Computed values

V6SnGe in Pm-3, neutral germanium-site vacancy, 32-atom supercell
functional: BEEF-vdW
mean density of states in a window of roughly ±0.4 eV centred on E_F: 1.373 states/eV per atom

Mg5Zn in R32, gallium at the zinc position, 1 out of 8
functional: WC
mean density of states in a window of roughly ±0.4 eV centred on E_F: 0.336 states/eV per atom

alpha-ThSi2-type LaGe2, silicon at the germanium position, 1 out of 20
functional: LDA
mean density of states in a window of roughly ±0.4 eV centred on E_F: 0.407 states/eV per atom

Co5Ni4Ag3 in Cm
functional: PBEsol
mean density of states in a window of roughly ±0.4 eV centred on E_F: 1.110 states/eV per atom
degree of spin polarisation around E_F: -66.94 %
largest local spin magnetic moment μ_spin: 1.740 μ_B

YMnC2 in P6_3/mmc
functional: PBEsol
mean density of states in a window of roughly ±0.4 eV centred on E_F: 0.531 states/eV per atom
degree of spin polarisation around E_F: 12.41 %
largest local spin magnetic moment μ_spin: 1.645 μ_B

MnAuCuAl in F-43m, neutral gold antisite on the manganese site, 32-atom supercell
functional: PBEsol
mean density of states in a window of roughly ±0.4 eV centred on E_F: 0.367 states/eV per atom
degree of spin polarisation around E_F: -19.03 %
total magnetization of the cell: 25.6 μ_B
largest local spin magnetic moment μ_spin: 3.519 μ_B

Ru5PdGa6 in C2/m, lead at the gallium position (next to 6 Ga, 1 Pd and 7 Ru), 1 out of 12
functional: HSE06
mean density of states in a window of roughly ±0.4 eV centred on E_F: 0.274 states/eV per atom

Nb3Ir in Pm-3n, Co substituting for Nb, 1 in 24
functional: HSE06
mean density of states in a window of roughly ±0.4 eV centred on E_F: 0.495 states/eV per atom